Computed values

1. borosilicate glass with an atomic ratio B:Si = 4:15 (modeled as Si30B8O72), reaction B-O + HF → B-F + H-O of one molecule with one B-O bond, one typical scissile bond of 1.36 Å, first coordination shell of the attacked B: 3 O, of the leaving O: 1 B and 1 Si subtending 145°: r2SCAN+rVV10 (remark: this method missed its lab check on reaction energies; the glass is a bond-switching model; the attacked bond doesn't fully break) reaction energy (from the free gas and the empty glass, negative if favourable) -0.19 eV
2. Ru(tmm)(CO)3 adsorbed on Ru(0001) precovered with 3.1 tmm per nm², 1.59 nm² cell, tmm: trimethylenemethane: rev-vdW-DF2 (remark: this method missed its lab check on clean surfaces) adsorption energy (negative if bound) -0.47 eV
3. nickel monoaluminide (NiAl) (Pm-3m), indium diffusing by the vacancy mechanism, substitutional on the Al site, paired with V_Al: r2SCAN meta-GGA (remark: this method missed its lab check; an upper bound) activation energy of diffusion at a fixed vacancy concentration 1.87 eV
4. gaseous ZnHCl, name: chlorohydridozinc: ωB97M-V without VV10//ωB97X-D3(BJ) (remark: not checked against measurements) mean static electronic polarizability 5.90 Å³
5. Gd,Sc-codoped polar orthorhombic (Pca2_1) ZrO2 with Gd on 3.12% and Sc on 3.12% of the cation sites and compensating vacancies on 1.56% of the O sites, zero stress, single Zr30GdScO63 SQS cell, homogeneous polarization switching with polar and spacer layers interchanged: r2SCAN+rVV10 (remark: not checked against measurements) switching barrier 36.1 meV per formula unit, energy of the reversed state relative to the start, with the dopants left in place 18.8 meV per formula unit, spontaneous polarization (half the charge switched along c) 48.7 μC/cm²
6. HfO2/Si(001), O atom (bonded to 4 Hf at 2.05 to 2.27 Å; 2.6 Å from the defect's centre; 4.4 Å into the amorphous HfO2 from the interface) at an O vacancy (charge 0; 4.2 Å into the amorphous HfO2 from the interface) in a stack: PBEsol ΔSCF on HSE06 geometries (remark: atoms' shifts narrowly missed their lab check; one small model of the interface) core-level O 1s binding-energy shift (relative to the mean line inside the amorphous HfO2 without the defect) 0.43 eV, initial-state part of the O 1s shift (relative to the mean line inside the amorphous HfO2 without the defect) 0.45 eV, final-state (screening) part of the O 1s shift (relative to the mean line inside the amorphous HfO2 without the defect) -0.02 eV
7. elementary step Ti(CH3)2(ads) + H(ads) → Ti(CH3)(ads) + CH4(ads) on C54-TiSi2(111) with Si termination: r2SCAN+rVV10//rev-vdW-DF2 (remark: the same calculation in rev-vdW-DF2 missed its lab check; a lower path, on which other bonds change too, may exist) activation barrier from the separately adsorbed reactants 0.89 eV
8. Si–Si bond scission by HF2⁻ in water for the silicon model cluster SiH2F–SiH3, extra explicit waters: 3, etchant: 1 M, mechanism: associative: r2SCAN-D4/SMD//B3LYP-D4 (remark: this method missed its lab check) Gibbs energy of the reactant complex relative to the separated reactants (25 °C) 24.1 kJ/mol, Gibbs energy of the first intermediate relative to the separated reactants (adduct, 25 °C) 8.3 kJ/mol, Gibbs energy of the second transition state relative to the separated reactants (Si-Si breaks, 25 °C) 65.3 kJ/mol, Gibbs energy of the second intermediate relative to the separated reactants (with the bond broken and a new group on the center, 25 °C) 55.7 kJ/mol, Gibbs energy of the third intermediate relative to the separated reactants (with the bond broken and a new group on the center, 25 °C) 39.0 kJ/mol, Gibbs energy of the product complex relative to the separated reactants (25 °C) -111.9 kJ/mol
9. diamond cubic silicon (Fd-3m), Al_Si–Fe_i pair, charge 0, spin 3/2, about Cs symmetry, nucleus: Al with 4 Si at 2.38 to 2.49 Å and 1 Fe at 2.46 Å, part of the defect, 2.46 Å from the atom with the most spin: r2SCAN on HSE06 geometries quadrupole coupling eQVzz/h of ²⁷Al -11.2 MHz, net spin on the atom (in its Voronoi cell) 0.061 electrons
10. (101) surface of α-cristobalite SiO2 with a single-silanol density of 4.9 nm⁻², Hf atom (in C7H12HfNS; bonded to N, 5 C and S, and to O of the surface) of the adsorbed product of the step O-Hf(C5H5)(NMe2)2* + H2S → O-Hf(C5H5)(NMe2)(SH)* + HNMe2 (earlier: HfCp(NMe2)3 binds at O-H and loses NMe2 as HNMe2), θ = 0.61 nm⁻²: r2SCAN on r2SCAN+rVV10 geometries (remark: the product may have lower forms) Bader charge of Hf (ground state) 2.29 e, Bader charge of Hf (with the core hole, counting its charge) 2.25 e, adsorbate's gain of Bader electrons with the core hole (which overstates the charge transfer) 0.20
11. bixbyite In2O3 (Ia-3), Sn on In's site next to a vacancy of In, charge -1, spin 1/2, on the In site with 6 O at a mean 2.18 Å and the In site with 6 O at a mean 2.19 Å, about C1 symmetry, nucleus: O with 3 In at 2.20 to 2.28 Å, with the most spin: HSE06 hybrid DFT (remark: this charge is never the stable one) principal ¹⁷O hyperfine value (smallest in size) 75.3 MHz, principal ¹⁷O hyperfine value (middle in size) 76.2 MHz, principal ¹⁷O hyperfine value (largest in size) -301 MHz, core-polarization part of the isotropic ¹⁷O hyperfine coupling 109 MHz
12. gas-phase dissociative ionization e⁻ + GaBr3(OMe2) → GaBr2(OMe2)⁺ + Br + 2 e⁻: ωB97M-V//ωB97X-D3(BJ) (remark: not checked against measurements) thermochemical threshold energy at 0 K 10.15 eV
13. one He atom on free-standing monolayer h-BN with a six-atom hole (one ring) whose 6 rim atoms each carry one H: transition-state theory on HSE06-D3(BJ) on r2SCAN+rVV10 geometries (remark: not checked against measurements; rough, by a factor of ten or more; no tunnelling) log10 of the rate of crossing the barrier through the sheet in s⁻¹ (per opening, from the gas at 1 bar, 25 °C) -2.0, log10 of the rate of crossing the barrier through the sheet in s⁻¹ (per opening, from the gas at 1 bar, 400 °C) 3.1
14. amorphous InZnO_x (In/Zn = 1/2), O atom (bonded to 2 In and 2 Zn; 2.43 Å from the defect) at an O vacancy (charge +2; the missing O was bonded to 3 In and 2 Zn; nearest metals Zn at 2.2 Å, In at 2.4 Å, In at 2.4 Å, Zn at 2.4 Å and In at 2.6 Å): r2SCAN meta-GGA (remark: such values missed their lab check; a learned potential made the glass; the sign means little, as η is near 1) quadrupole coupling C_Q of ¹⁷O -1.58 MHz, field-gradient asymmetry η 0.92
15. V(110) substrate with a pseudomorphic Pd coating: r2SCAN+rVV10 (remark: this method missed its lab check on wetting; the program warned about an electronic state; the slab's magnetism may be an artefact) binding energy per atom of the first monolayer against free atoms (positive if bound) 5.34 eV
16. amorphous Si3N4, surface groups: 4.3 NH2/nm² + 4.3 NH/nm², reaction Ru(C6H6)(chd) → Ru(C6H6)* + chd (Ru(C6H6)(chd) = (benzene)(1,3-cyclohexadiene)ruthenium) at a full inhibitor layer of acetic acid (bound by AcOH + NH2* → C2H3O2* + NH3; 4.3 per nm²), less one molecule per cell,, cell footprint 1.16 nm², gas pressure set to 10 Pa: transition-state theory on r2SCAN+rVV10 (remark: not checked against measurements; from a constrained structure, not a true saddle; its edge-sharing tetrahedra may be unusually reactive; one patch of a glass that a learned potential made; the constraint may raise the top; the slab has a lower form; with estimated vibrations) log10 of the prefactor of the reaction from the adsorbed state in s⁻¹ (250 °C) 13.3, log10 of the rate constant of the reaction from the adsorbed state in s⁻¹ (250 °C) -20.1
17. isolated neutral Cu–Ag diatomic system, lowest-energy state found, zero impact parameter, as a function of c.m. collision energy: scalar-relativistic Hartree-Fock (remark: not checked against measurements) distance of closest approach (at 1 eV) 2.031 Å, distance of closest approach (at 3 eV) 1.854 Å, distance of closest approach (at 10 eV) 1.609 Å, distance of closest approach (at 30 eV) 1.365 Å, distance of closest approach (at 100 eV) 1.088 Å, distance of closest approach (at 300 eV) 0.843 Å
18. Hf3Ni2Si3 (Cmcm), r2SCAN structure, axes a < b < c: HSE06 + Boltzmann transport with a constant mean free path (remark: the same calculation in r2SCAN missed its lab check) apparent carrier density from the size of the mean Hall coefficient at 295 K 2.38 ×10²² cm⁻³, Hall mobility at 295 K per nm of mean free path 1.41 cm²/(V s)
19. gas-phase reaction Ru(tmm)(CO)2 + Si(OH)(CH3)(OSiH3)2 → RuH(OSi(CH3)(OSiH3)2)(tmm)(CO)2, second reactant: a molecular model of a silanol beside a methyl; surface modeled: a low-k organosilicate; tmm: trimethylenemethane: PW6B95-D3(BJ)//ωB97X-D3(BJ) (remark: not checked against measurements; the pair has a much lower bound form, so the molecule may stay on the site instead; a species has a lower, rearranged form; a species is a high-lying triplet, not what would really form) reaction enthalpy at 298 K 147.6 kJ/mol
20. wurtzite zinc oxide (P63mc), V_Zn defect, total magnetic moment 2 μB for q = 0 and 1 μB for q = -1: HISS (remark: such values missed their lab check) emission width at 0 K (electron capture at charge 0) 0.48 eV
21. titanium monosilicide (TiSi) (Pnma), freestanding [100]-oriented nanowire, 0.59 nm in diameter,, periodic Ti6Si6 cell of 12 atoms, current parallel to the wire, at 300 K: r2SCAN meta-GGA (remark: not checked against measurements; partly reconstructed from the ideal cut; magnetic here, unlike the bulk, perhaps spuriously) ballistic conductance (Fermi level shifted by -0.2 eV) 0.625 G₀, ballistic conductance (Fermi level shifted by -0.1 eV) 0.0611 G₀, ballistic conductance (Fermi level shifted by +0.1 eV) 0.0330 G₀, ballistic conductance (Fermi level shifted by +0.2 eV) 0.563 G₀
22. Li2AgAl (F-43m): r2SCAN with spin–orbit coupling (remark: not checked against measurements) Fermi surface area summed over both spins 34.3 Å⁻², mean Fermi velocity 11.0 ×10⁵ m/s, density of states at the Fermi level 0.307 states/(eV atom)
23. complexation reaction [Ru(H2O)6]³⁺ + C3H5NO2S²⁻ = [Ru(C3H5NO2S)(H2O)3]⁺ + 3 H2O in water, ligand, in any protonation state: L-cysteinate: r2SCAN-D4/SMD//B3LYP-D4 with no outer waters (remark: the same calculation in ωB97M-V/SMD missed its lab check; the method's mean absolute error on like measurements is 8.8 log units) log10 of the binding constant at 25 °C 65.1
24. dissociation of adsorbed SiHF3 into adsorbed SiF3 and H on Ni/Si-terminated NiSi(010) (b < a < c setting): harmonic transition-state theory on RPBE//rev-vdW-DF2 log10 of the backward rate constant in s⁻¹ (300 °C, per site at unit coverages) 6.9, log10 of the reaction probability per collision from the gas (300 °C) -4.8
25. multilayer MoS2 (layers: 5, stacking: AbA BcB AbA CaC AbA), stacking written from the bottom layer up, anion sites capitalized: r2SCAN+rVV10 (remark: not checked against measurements) conduction band minimum relative to the vacuum above (at K) -4.442 eV, share of the conduction band minimum on layer 1 from the bottom 0.00 %, share of the conduction band minimum on layer 2 from the bottom 0.00 %, share of the conduction band minimum on layer 3 from the bottom 0.00 %, share of the conduction band minimum on layer 4 from the bottom 100 %, share of the conduction band minimum on layer 5 from the bottom 0.00 %
26. Si4O5N2/Si(001), Si dangling bond (backed by three Si, a model of the Pb1 centre) with P in place of the Si near the interface, 1.1 Å from interface 2 on the Si side: HSE06 hybrid DFT (remark: one site in one model) net spin moment (charge state +1) 1 μB, length of the P atom's shortest bond, to Si (charge state +1) 2.246 Å, intrinsic atomic orbital (IAO) charge of the P atom (charge state +1) -0.13 e, largest Hirshfeld spin of one atom, on P (charge state +1) 0.63 μB
27. amorphous InGaZnO4 of low density (5.53 g/cm³), Ga atom (bonded to 4 O; 3.69 Å from the defect) at an O vacancy (charge +2; the missing O was bonded to 2 Ga and 1 Zn; nearest metals Ga at 1.8 Å, Zn at 2.0 Å, Ga at 2.1 Å, Ga at 3.3 Å and Ga at 3.7 Å): r2SCAN meta-GGA (remark: such values missed their lab check; a learned potential made the glass) quadrupole coupling C_Q of ⁷¹Ga 26.1 MHz, field-gradient asymmetry η 0.13
28. the gas-phase dissociative electron attachment e⁻ + CHClI → CHI + Cl⁻: B2GP-PLYP-D3(BJ)//ωB97X-D3(BJ) (remark: not checked against measurements; a ground state's spin is unsure) thermochemical threshold energy at 0 K 0.22 eV
29. isolated neutral Ne–S diatomic system, lowest electronic state found, unrestricted calculation: scalar-relativistic r2SCAN expectation value of S² (0.35 Å apart) 2.00, expectation value of S² (0.4 Å apart) 2.00, expectation value of S² (0.45 Å apart) 2.00, expectation value of S² (0.5 Å apart) 0.31, expectation value of S² (0.6 Å apart) 0.00, expectation value of S² (0.7 Å apart) 0.00
30. Ag substituting for one Al atom in the outermost atomic layer of Al-terminated Al3Ti(110): RPBE on rescaled rev-vdW-DF2 geometries (remark: the same calculation in rev-vdW-DF2 missed its lab check on pure metals) substitution energy (Ag taken from solid Ag, Al returned to solid Al) 0.40 eV, segregation energy (from the like site 5.4 Å deep, negative if this site is favored) -0.63 eV
31. the aqueous equilibrium [Hf(HO2)(O2)(OH)3(H2O)]²⁻ + H2O2 ⇌ [Hf(HO2)2(O2)(OH)2]²⁻ + 2 H2O, ligand, in any protonation state: peroxide: r2SCAN-D4/SMD//B3LYP-D4 with no outer waters (remark: not checked against measurements, and ωB97M-V/SMD's mean absolute error on binding constants is 8.1 log units) log10 of the equilibrium constant at 25 °C 3.8
32. the gas-phase reaction CH3CHO → CH3CO + H: a collision-limit estimate on PBE0-D3(BJ) with Lindemann falloff (remark: not checked against measurements) log10 of an upper bound on the rate constant in s⁻¹ (300 °C, in 100 Pa of N2) -16.7